DFT results

Formula, Symmetry, Case, Theory, Remark, Energy of defect formation with the Fermi level at the gap centre [eV]
AgIn3P2Se2, P-4m2, "Gd on Ag's site, in the growth that favours it most", r2SCAN+rVV10 with HSE06 band edges, further charges may be stable, 1.22
perovskite KMgF3, Pm-3m, "K antisite on the Mg site, at the allowed chemical potentials that minimize its formation energy", r2SCAN with HSE06 band edges, further charges may be stable, 0.34
Te2SO7, Pmn2_1, "vanadium-on-Te substitution, at the allowed chemical potentials that minimize its formation energy", r2SCAN+rVV10 with HSE06 band edges, further charges may be stable, 1.06
Mg2InSbN4, Pmn2_1, "Fe-on-Mg substitution, host decomposition products as atomic reservoirs", r2SCAN with HSE06 band edges, further charges may be stable, 0.21
BaBi2B4O10, P2_1/c, "La-on-Ba substitution, at the allowed chemical potentials that minimize its formation energy", r2SCAN with HSE06 band edges, further charges may be stable, 0.40
orthorhombic-I HfO2, Pbca, "Ta-on-Hf substitution, at the allowed chemical potentials that minimize its formation energy", r2SCAN with HSE06 band edges, -, -0.92
ZrGeO4, I4_1/a, "Sb-on-Ge substitution, at the allowed chemical potentials that minimize its formation energy", r2SCAN with HSE06 band edges, further charges may be stable, 0.68
HfSnO4, Cmmm, "Sn antisite on the Hf site, at the allowed chemical potentials that minimize its formation energy", r2SCAN with HSE06 band edges, -, 0.02
MgGaF5, C222_1, "interstitial Ga, at the allowed chemical potentials that minimize its formation energy", r2SCAN with HSE06 band edges, further charges may be stable, -0.80
alpha-Mg3N2, -, "Sc-on-Mg substitution, at the allowed chemical potentials that minimize its formation energy", r2SCAN with HSE06 band edges, further charges may be stable, -0.20
Sr3BN3, P4/mmm, "interstitial B, at the allowed chemical potentials that minimize its formation energy", r2SCAN with HSE06 band edges, further charges may be stable, 1.15
MgB9N, R-3m, "O-on-N substitution, at the allowed chemical potentials that minimize its formation energy", r2SCAN with HSE06 band edges, further charges may be stable, 0.49
ZnMoTeO6, P2_12_12, "Al-on-Zn substitution, at the allowed chemical potentials that minimize its formation energy", r2SCAN+rVV10 with HSE06 band edges, further charges may be stable, 0.18
Mg2NbN3, C2/c, "Nb on Mg's site, in the growth that favours it most", r2SCAN with HSE06 band edges, further charges may be stable, -0.47
double perovskite Sr2MgWO6, I4/m, "Nb-on-W substitution, at the allowed chemical potentials that minimize its formation energy", r2SCAN with HSE06 band edges, -, 0.00
Ba3Ti2O7, Fmm2, "Nb-on-Ti substitution, at the allowed chemical potentials that minimize its formation energy", r2SCAN with HSE06 band edges, further charges may be stable, -1.34
SrNb2O6, P21/c, "W on Nb's site, site 4e at 0.01 0.53 0.14, in the growth that favours it most", r2SCAN with HSE06 band edges, -, -1.31
YOF, Pnma, "Ni-on-Y substitution, at the allowed chemical potentials that minimize its formation energy", r2SCAN with HSE06 band edges, -, 0.77
BaNb2O6, Pbam, "W-on-Nb substitution, at the allowed chemical potentials that minimize its formation energy", r2SCAN with HSE06 band edges, further charges may be stable, -1.09
MgHg2S3, Imm2, "Gd on Hg's site, in the growth that favours it most", r2SCAN+rVV10 with HSE06 band edges, -, 0.72
Li2B6O9F2, Cc, "Mn-on-Li substitution, 4a site at x = 0, y = 0.04, z = 0, growth conditions giving the lowest defect formation energy", r2SCAN with HSE06 band edges, -, 0.39
Rb2ThF6, P-62m, "interstitial Rb, at the allowed chemical potentials that minimize its formation energy", r2SCAN with HSE06 band edges, further charges may be stable, -0.99
h-BN, P6_3/mmc, "O-on-N substitution, at the allowed chemical potentials that minimize its formation energy", r2SCAN+rVV10 with HSE06 band edges, "further charges may be stable; The perfect crystal gains by a distortion that a defect or a carrier set off in another calculation, so it is probably unstable at 0 K, and these numbers are for the undistorted form", 0.89
BaNiO2, Cmcm, "Mn on Ni's site, in the growth that favours it most", r2SCAN with HSE06 band edges, -, 0.92
CeHf3O8, P-1, "Al-on-Hf substitution, 2i, frac. coords. 0.23 0.71 0.99, growth conditions minimizing the defect's E_form", r2SCAN with HSE06 band edges, further charges may be stable, 1.38
fergusonite YTaO4, C2/c, "Ta antisite on the Y site, at the allowed chemical potentials that minimize its formation energy", r2SCAN with HSE06 band edges, -, -1.05
Y2ScN3, P-3m1, "O-on-N substitution, Wyckoff position 1b at (0, 0, 0.5), most favourable chemical potential limit for the defect", r2SCAN with HSE06 band edges, "further charges may be stable; Its formation energy is below zero at every Fermi level, so either the crystal takes up this defect in bulk, or a competing phase that would limit it isn't listed", -1.09
Li5ReO6, C2/m, "Zn on Li's site, site 4g at 0 0.32 0, in the growth that favours it most", r2SCAN with HSE06 band edges, further charges may be stable, -0.91
Li4InAsO6, C2, "In antisite on the As site, at the allowed chemical potentials that minimize its formation energy", r2SCAN with HSE06 band edges, -, -0.35
YSc3Se6, P2_1/m, "interstitial Y, at the allowed chemical potentials that minimize its formation energy", r2SCAN with HSE06 band edges, further charges may be stable, -0.82
V2O3(SeO3)2, P21/c, "W on V's site, site 4e at 0.04 0.17 0.43, in the growth that favours it most", r2SCAN+rVV10 with HSE06 band edges, further charges may be stable, -0.24
SrSc2O4, Pnma, "Mg on Sc's site, site 4c at 0.07 0.25 0.39, in the growth that favours it most", r2SCAN with HSE06 band edges, -, -0.09